Ti2Ag5Au [Cmmm] | EAM (force field) | Voigt–Reuss–Hill shear modulus 30.95 GPa | VRH Young's modulus 85.32 GPa | highest Γ-point phonon frequency of the simulation cell 224.3 1/cm | Poisson's ratio (Voigt–Reuss–Hill average) 0.378 | longitudinal wave velocity of the polycrystalline aggregate 3.979 km s⁻¹ | transverse sound velocity v_t of the polycrystalline aggregate 1.760 km s⁻¹
Mg2EuAs2 [P-3m1], (0001) biaxial strain, ε = -1% | r2SCAN | lowest zone-centre optic mode frequency (negative when imaginary) 99.41 1/cm
Sc2HfIr2 [P-3m1], +0.75% uniaxial strain along [11-20] | BLYP | V/N 20.6 Å^3/atom
Al4B2As3Sb3 [P3m1] | PBEsol | V/N 22.7 Å^3/atom
Na4SeS3 [P3m1] | PET-OMat-S (machine-learned potential) | V/N 23.5 Å^3/atom
Ga3BNSb3 [Cm] | HSE06 | mean density of states in a window of roughly ±0.2 eV centred on E_F 0.161 states/eV per atom
In5GaP4Sb2 [C222] | MS2 (remark: doubtful: it includes the strain energy of another functional's geometry) | enthalpy of formation -0.14 eV/atom
TlMgRhI6 [P312] | PET-MAD-S 1.6 (machine-learned potential) | enthalpy of formation -0.84 eV/atom
TiMo2Se6 [P3m1], (0001) biaxial strain, ε = -1% | r²SCAN+D3(BJ) | lattice parameter a 3.325 Å | lattice constant c 19.32 Å | D_calc 6.405 g/cc | mean nearest-neighbour distance 2.526 Å | shortest Mo–neighbor distance in the first coordination shell 2.528 Å | longest Mo–X distance (X = first-shell neighbor) 2.530 Å
BaCN2 [R-3m], (0001) biaxial strain, ε = -0.5% | WC | computed band gap 3.02 eV
Al2SSe2 [Cc], (010) biaxial strain, ε = +2% | r2SCAN | elastic strain energy 4.408 meV per atom | mean in-plane normal stress in the tension-positive convention 1.414 GPa
V6SiAs [Pm-3] | PET-MAD-S 1.6 (machine-learned potential) | enthalpy of formation -0.52 eV/atom
Na2AlF5 [P4/mmm] | HSE06 | enthalpy of formation -3.26 eV/atom
AlGaN2 [Cm] | PET-OMAD-S (machine-learned potential) | bulk modulus K 189 GPa
CoNi3Cu2Sn2 [Fmmm] | AM05 | mean density of states in a window of roughly ±0.2 eV centred on E_F 0.451 states/eV per atom
LaAgCdSb2 [P3m1], strained +4.5% in shear between [11-20] and [1-100] | PBEsol | elastic strain energy 5.339 meV per atom | shear stress τ 1.380 GPa
VRu2Zn [P4/mmm], -1.5% axial strain along [110] at fixed cross-section | PBEsol | mean density of states in a window of roughly ±0.2 eV centred on E_F 0.665 states/eV per atom | Fermi velocity averaged over the Fermi surface 3.587 10⁵ m/s | elastic strain energy 3.933 meV per atom | axial stress under uniaxial loading (tensile positive) -6.598 GPa
Ca2ThS4 [Cmmm], uniaxial strain ∥ [001]: -4.5% | MS-PBEl | computed band gap 2.78 eV
BeMg3Te4 [Cm] | PBEsol | low-frequency dielectric constant 8.5
AgBC4N4 [P-43m] | DD-RSH-CAM | computed band gap 9.12 eV
ScHfB4 [Immm] | PBEsol | computed band gap 0.00 eV
Co2N [Pnnm], strained +5.4% in shear between [001] and [100] | LDA | mean density of states in a window of roughly ±0.2 eV centred on E_F 0.857 states/eV per atom | elastic strain energy 9.296 meV per atom | shear stress τ 6.374 GPa
Be3ZnSe4 [P-43m], +1% biaxial strain in the (110) plane | r2SCAN | computed direct gap E_g,dir 3.112 eV
Cr3Si-type Nb3Si, (001) biaxial strain, ε = +3% | PET-OMAD-S (machine-learned potential) | elastic strain energy 26.38 meV per atom | mean in-plane normal stress in the tension-positive convention 8.382 GPa